Calculated properties

LaSi₂ on top of BeTe (001) by r2SCAN → interface energy per unit area -0.324 J m-2